DFT results

At the GGA-PBE level, ordered AlP0.75As0.25 (R3m) ([1-100], [0001] shear strain component = +2.25%) shows a hole mass (harmonic mean over directions) of 0.337 m_e, an energy relative to the unstrained cell of 1.374 meV/atom and a shear stress of 0.917 GPa.
At the rVV10 level, trigonal GeSb4Te7 (-2% isotropic strain within the (0001) plane) (remark: doubtful: the gap is so narrow that the bands may be inverted) shows a hole mass (harmonic mean over directions) of 0.049 m_e. Experimentally, GeSb4Te7 (P-3m1) has a hole mass of 0.46 m_e (conductivity mass, strongly degenerate p-type).
At the GGA-PBEsol level, Na3Ag3O2I2 (P-4m2) (remark: doubtful) shows a hole mass (harmonic mean over directions) of 1.239 m_e.
According to SCAN, barium iron titanium oxide (BaFe2TiO6) (R3) (+1% [0001] uniaxial strain) has a hole mass (harmonic mean over directions) of 1.714 m_e and a largest spin moment on one atom of 3.959 μB.
According to mBJ, CaZn2S2Se (P3m1) has a hole mass (harmonic mean over directions) of 0.622 m_e.
According to rVV10, AgNO2 (Imm2) (+1.2% [100] uniaxial strain) has a hole mass (harmonic mean over directions) of 1.714 m_e, an energy relative to the unstrained cell of 0.086 meV/atom and a uniaxial stress, positive in tension of 0.181 GPa.
According to GGA-PBEsol, ordered Cd0.5Zn0.5MoO4 (P2) (remark: doubtful) has a hole mass (harmonic mean over directions) of 1.086 m_e.
At the GGA-PBE level, lithium niobium oxide (LiNbO2) (P63/mmc) (under 3 GPa) shows a hole mass (harmonic mean over directions) of 0.656 m_e.